Zr2TaN3 in P-3m1 by PBE => formation energy -1.48 eV/atom
filled skutterudite LaFe₄Sb₁₂ by r2SCAN (remark: doubtful: it includes the strain energy of another functional's geometry) => formation energy -0.14 eV/atom
F3 P3 Pd1 Ta2 in Cm, No. 8 by PET-MAD-S 1.6 (machine-learned potential) (remark: doubtful: it includes the strain energy of another functional's geometry) => formation energy -1.22 eV/atom
V3Fe3Ga2C2 in P-4m2 by MACE-MPA-0 (machine-learned potential) => formation energy -0.20 eV/atom
Cd2SeTe in R3m by PBEsol+D3 (remark: doubtful: it includes the strain energy of another functional's geometry) => formation energy -0.40 eV/atom
Cl1 P1 Sb2 in P3m1, No. 156 by rev-vdW-DF2 => formation energy -0.14 eV/atom
Al2 As1 In1 N2 in I4̄m2, No. 119 by PET-OMAD-S (machine-learned potential) => formation energy -0.43 eV/atom
rutile hafnium(IV) oxide by SevenNet-0+D3(BJ) (machine-learned potential) => formation energy -3.62 eV/atom; vs experimental value: HfO2 (phase not stated): formation enthalpy -273.6 kcal/mol (298.15 K, combustion calorimetry)
ordered Mg₀.₇₅Cd₀.₂₅F₂ in P2/m, No. 10 by PBE => formation energy -3.26 eV/atom
monoclinic caesium hydrogen sulphate by PBEsol => formation energy -1.69 eV/atom; vs experimental value: formation enthalpy -1158.1 kJ/mol (298 K)
Ga3 In1 S1 Se3 in P3m1, No. 156 by LDA (remark: doubtful: it includes the strain energy of another functional's geometry) => formation energy -0.57 eV/atom
FeCo3Ni3Ge in P4mm by PBEsol => formation energy -0.12 eV/atom